Computed values

compound  case  functional  remark  result
pristine Cu(111)  N atom (bonded to H and 2 C, and to Cu of the surface) of intact adsorbed HNEtMe, surface coverage 1.14 nm⁻²  RPBE ΔSCF on r2SCAN+rVV10 geometries  its lab check passed, but had no case like this  N 1s core-level binding energy (CLBE, Fermi-level reference, aligned to one measured peak) 399.70 eV
structurally distorted (100)-oriented cubic TaN with a bare surface  surface N atom (bonded to 5 Ta, and to Si of the adsorbate; 0.7 Å below the adsorbate-free surface's top heavy atom) beside intact adsorbed SiF4, surface coverage 0.65 nm⁻²  r2SCAN ΔSCF on r2SCAN+rVV10 geometries  its lab check passed, but had no case like this; the thin slab distorts; the surface is metastable, as it has a lower form; partly dissociated, with a bond stretched by over 18%; the slab is probably too thin, so it may be 0.4 eV off  N 1s core-level binding energy (CLBE, Fermi-level reference, aligned to one measured peak) 397.33 eV; N 1s binding energy shift relative to the substrate peak -1.09 eV; N 1s initial-state shift vs. the substrate line -1.12 eV; relaxation contribution to the N 1s chemical shift with respect to the substrate peak 0.03 eV
bare (0001) β-Si3N4  N atom (bonded to 2 C and W, and to Si of the surface; one of 2 alike) of intact adsorbed W(NtBu)2(NMe2)2, surface coverage 0.67 nm⁻²  HSE06 ΔSCF on r2SCAN+rVV10 geometries  its lab check passed, but had no case like this; the surface is metastable, as it has a lower form; partly dissociated, with a bond stretched by over 18%  N 1s binding energy (referenced to the vacuum level of the adsorbate-free surface, calibrated to one measured line) 404.87 eV; N 1s binding energy shift relative to the substrate peak 2.21 eV
hydroxylated α-Al2O3(1-102) surface with 4.1 terminal and 4.1 bridging OH groups per nm²  N atom (bonded to 2 C, and to Al of the surface) of intact adsorbed pyridine, surface coverage 0.82 nm⁻²  HSE06 ΔSCF on r2SCAN+rVV10 geometries  -  N 1s binding energy (referenced to the vacuum level of the adsorbate-free surface, calibrated to one measured line) 404.71 eV
adsorbate-free Ge(100) with buckled Ge-Ge dimers in a p(2×2) arrangement  N atom (bonded to H, N and C) of intact adsorbed benzotriazole, surface coverage 0.78 nm⁻²  r2SCAN ΔSCF on r2SCAN+rVV10 geometries  its lab check passed, but had no case like this; less sure, as electrons probably drifted into a level that the hole pulls down  N 1s binding energy (referenced to the vacuum level of the adsorbate-free surface, calibrated to one measured line) 406.44 eV
pristine C54 TiSi2(001)  N atom (bonded to C and W) of intact adsorbed W(NtBu)2(NMe2)2, surface coverage 0.64 nm⁻²  r2SCAN ΔSCF on r2SCAN+rVV10 geometries  its lab check passed, but had no case like this; the thin slab distorts; the surface is metastable, as it has a lower form; partly dissociated, with a bond stretched by over 18%; a bond of the surface opens  N 1s core-level binding energy (CLBE, Fermi-level reference, aligned to one measured peak) 396.54 eV
pristine TiN(100)  surface N atom (bonded to 5 Ti, and to Ga of the adsorbate; level with the adsorbate-free surface's top heavy atom) beside the adsorbed product of the step GaEt3 → GaEt2* + Et*, surface coverage 0.86 nm⁻²  RPBE ΔSCF on r2SCAN+rVV10 geometries  its lab check passed, but had no case like this; the product may have lower forms  N 1s core-level binding energy (CLBE, Fermi-level reference, aligned to one measured peak) 397.01 eV; N 1s binding energy shift relative to the substrate peak -0.21 eV
bare monoclinic HfO2(-111)  N atom (in C8H24N4Ta; bonded to 2 C and Ta; N-C 1.45 to 1.46 Å, N-Ta 2.02 Å) of the adsorbed product of the step Ta(NMe2)5 → Ta(NMe2)4* + NMe2*, coverage 0.76 per nm²  PBEsol ΔSCF on r2SCAN+rVV10 geometries  its lab check passed, but had no case like this; the product may have lower forms  N 1s binding energy (referenced to the vacuum level of the adsorbate-free surface, calibrated to one measured line) 403.45 eV
orthorhombic Hf0.5Zr0.5O2 film between (001)-oriented tungsten electrodes, with 6.0 extra oxygen atoms per square nanometer  added N atom (bonded to 4 W at 1.90 to 2.17 Å; in the electrode's outer plane that the polarization points towards) at interstitial N (in the electrode's outer plane that the polarization points towards) in a stack  LAK ΔSCF on r2SCAN geometries  atoms' shifts narrowly missed their lab check; one small model of the interface; the stack has a lower, rebuilt form; atoms move off their sites; the oxide's binding energies are probably too high  N 1s XPS peak position in binding energy (E_F = 0, calibrated to one measured peak) 397.39 eV
a-Al2O3/a-In3GaZn2O8 stack  added N atom (bonded to 1 O at 1.54 Å and 3 Al at 1.87 to 2.01 Å; 5.2 Å into the amorphous Al2O3 from the interface) at an O vacancy with added N (charge +1; 5.2 Å into the amorphous Al2O3 from the interface) in a stack  HSE06 ΔSCF  atoms' shifts narrowly missed their lab check; one small model of the interface; includes a wider rearrangement of the stack  core-level N 1s binding energy (on a scale that puts the mean O 1s line of the amorphous Al2O3 at 531 eV, calibrated to one measured line of each element) 399.00 eV
pristine Ta(110)  N atom (in C6H18N3Si; bonded to 2 C and Si, and to Ta of the surface; one of 2 alike) of reacted SiH(NMe2)3 (split into C6H18N3Si (on Ta) and H (on Ta)), surface coverage 0.81 nm⁻²  r2SCAN ΔSCF on r2SCAN+rVV10 geometries  its lab check passed, but had no case like this; other products may be lower  N 1s core-level binding energy (CLBE, Fermi-level reference, aligned to one measured peak) 399.08 eV
amorphous Ta2O5 surface with OH at an areal density of 4.7 nm⁻²  N atom (bonded to 2 C and Si, and to Ta of the surface) of intact adsorbed SiMe3(NMe2), surface coverage 0.79 nm⁻²  PBEsol ΔSCF on r2SCAN+rVV10 geometries  its lab check passed, but had no case like this; one small patch, and a learned potential made the glass; the surface is metastable, as it has a lower form; at best metastable, as a reacted form is lower  N 1s binding energy (referenced to the vacuum level of the adsorbate-free surface, calibrated to one measured line) 403.52 eV
zinc-blende ZnS(110), with one H2S for each top Zn, a third of them split into SH and H  N atom (in C6H7N; bonded to 2 H and C, and to Zn of the surface; donating an H bond to S) of reacted aniline (bonded to the surface, from which H2S came loose), coverage 0.82 per nm²  HSE06 ΔSCF on r2SCAN+rVV10 geometries  its lab check passed, but had no case like this; the surface is metastable, as it has a lower form; other products may be lower  N 1s binding energy (referenced to the vacuum level of the adsorbate-free surface, calibrated to one measured line) 404.80 eV
α-cristobalite SiO2(101) with 4.9 single silanols per nm²  N atom (in C6H18N3O3Zr; bonded to 2 C and Zr; one of 3 alike) of the adsorbed product of the step O-Zr(NMe2)3* + O3 → O-Zr(NMe2)2(NMeCH2-OOOH)* (earlier: Zr(NMe2)4 binds at O-H and loses NMe2 as HNMe2), coverage 0.61 per nm²  PBEsol ΔSCF on r2SCAN+rVV10 geometries  its lab check passed, but had no case like this; the product may have lower forms  N 1s binding energy (referenced to the vacuum level of the adsorbate-free surface, calibrated to one measured line) 403.49 eV
amorphous Ta2O5 between TiN(001) electrodes with 5.2 more O per nm²  N atom (bonded to 4 Ti at 1.95 to 2.04 Å; 2.8 Å from the defect's centre; in the electrode's outer plane) at interstitial O (1.8 Å into the amorphous Ta2O5 from the electrode's outer plane) in a stack  r2SCAN ΔSCF  atoms' shifts narrowly missed their lab check; one small model of the interface; includes a wider rearrangement of the stack; atoms move off their sites  N 1s XPS peak position in binding energy (E_F = 0, calibrated to one measured peak) 395.88 eV; N 1s binding energy shift with respect to the average peak position within the electrode without the defect -1.38 eV
clean hexagonal La2O3(0001)  N atom (bonded to 2 C and Si, and to La of the surface) of intact adsorbed SiMe3(NMe2), surface coverage 0.83 nm⁻²  r2SCAN ΔSCF on r2SCAN+rVV10 geometries  its lab check passed, but had no case like this; a little less sure, as it converged slowly  N 1s binding energy (referenced to the vacuum level of the adsorbate-free surface, calibrated to one measured line) 403.55 eV
bare NiSi(010), in the setting Pnma, whose b is the shortest axis  N atom (bonded to 2 C and Ta; N-C 1.45 to 1.46 Å, N-Ta 2.05 Å) of intact adsorbed Ta(NMe2)5, coverage 0.44 per nm²  PBEsol ΔSCF on r2SCAN+rVV10 geometries  its lab check passed, but had no case like this; the thin slab distorts; the surface is metastable, as it has a lower form; at best metastable, as a reacted form is lower; a charge-transfer final state, so the main line may lie higher  N 1s core-level binding energy (CLBE, Fermi-level reference, aligned to one measured peak) 398.96 eV
hydroxylated (-111) face of monoclinic-phase ZrO2 bearing 4.5 bridging OH groups per square nanometer  N atom (in C7H11NZr; bonded to 2 C and Zr, and to Zr of the surface) of the adsorbed product of the step O-H* + O-Zr(C5H5)(NMe2)2* → (O)2Zr(C5H5)(NMe2)* + HNMe2 (earlier: ZrCp(NMe2)3 binds at O-H and loses NMe2 as HNMe2), surface coverage 0.75 nm⁻²  HSE06 ΔSCF on r2SCAN+rVV10 geometries  its lab check passed, but had no case like this; the product may have lower forms  N 1s binding energy (referenced to the vacuum level of the adsorbate-free surface, calibrated to one measured line) 402.63 eV
hydroxylated anatase TiO2(001) surface (4.7 terminal OH/nm²)  N atom (bonded to 2 C and Hf, and to Ti of the surface) of intact adsorbed HfCp(NMe2)3, surface coverage 0.78 nm⁻²  PBEsol ΔSCF on r2SCAN+rVV10 geometries  its lab check passed, but had no case like this; the real surface's full reconstruction is left out; at best metastable, as a reacted form is lower  N 1s binding energy (referenced to the vacuum level of the adsorbate-free surface, calibrated to one measured line) 403.90 eV
hydroxylated bixbyite In2O3(111), with 3.4 bridging OH per nm²  N atom (in C6H18N3Ti; bonded to 2 C and Ti) of the adsorbed product of the step O-H* + Ti(NMe2)4 → O-Ti(NMe2)3* + HNMe2, coverage 0.56 per nm²  r2SCAN ΔSCF on r2SCAN+rVV10 geometries  its lab check passed, but had no case like this; the product may have lower forms  N 1s binding energy (referenced to the vacuum level of the adsorbate-free surface, calibrated to one measured line) 402.55 eV
amorphous InGaZnO4 with 6.9 OH per nm²  N atom (in C12H33HfN4; bonded to 2 C and Hf, and to Ga of the surface) of reacted Hf(NEtMe)4 (turned into C12H33HfN4 (with H from the slab, on Ga and O)), coverage 0.43 per nm²  PBEsol ΔSCF on r2SCAN+rVV10 geometries  its lab check passed, but had no case like this; one small patch, and a learned potential made the glass; the surface is metastable, as it has a lower form; other products may be lower  N 1s binding energy (referenced to the vacuum level of the adsorbate-free surface, calibrated to one measured line) 403.29 eV